We ran r2SCAN+rVV10//rev-vdW-DF2 on CH2CH2OH adsorbed on the Mo(110) surface precovered with 2.9 × 10^14 (CH3)3CN/cm² (1.75 nm² cell) (remark: the same calculation in rev-vdW-DF2 missed its lab check on clean surfaces; the clean surface was searched harder than the layer; the clean surface's cell may differ in width) and found that its change in adsorption energy relative to the clean surface (positive = weaker binding) is 0.56 eV. We ran RPBE//rev-vdW-DF2 on Ru(CH2CHCHCH2)(PhEt) adsorbed on Ru(0001) precovered with 5.0 O per nm² (1.59 nm² cell, PhEt: ethylbenzene) (remark: the same calculation in rev-vdW-DF2 missed its lab check on clean surfaces; a pose with a barely broken bond is lower; an adsorbed state may be short-lived; a bond is so stretched that an adsorbate may be little more than its pieces) and found that its change in adsorption energy relative to the clean surface (positive = weaker binding) is 1.32 eV. We ran rev-vdW-DF2 on CHOH adsorbed on Ir(111) precovered with 1.9 hfac per nm² (1.61 nm² cell, hfac: hexafluoroacetylacetonate) (remark: this method missed its lab check on clean surfaces; the clean surface's cell may differ in width) and found that its change in adsorption energy relative to the clean surface (positive = weaker binding) is -0.06 eV.